crystal & system & functional & remark & result \\
\hline
H-terminated Si(111) with one H per top-layer Si atom & etch step (*Si)GeH2(OH) + HF(g) → *SiH + GeH2F(OH)(g) (HF breaking the last Ge-Si back bond), 1.15 nm² slab cell & r2SCAN+rVV10 & - & Si-H distance of the newly formed bond in the product 1.50 angstrom \\
Si0.5Ge0.5(100)-(2×1), with one F on each dimer atom & etch step H(g) → H (on the site's neighbour Si), with the surface's Ge-Si parted (the first reaction of H• near the Si-Si back bond of (*GeF)(*Si)2SiF), at a site with one Si that starts bonded to Si at 2.35, Ge at 2.40, Ge at 2.40 and Ge at 2.40 Å, 1.22 nm² cell & r2SCAN+rVV10 & one random arrangement of the alloy & product Si-H bond length (new bond) 1.51 angstrom \\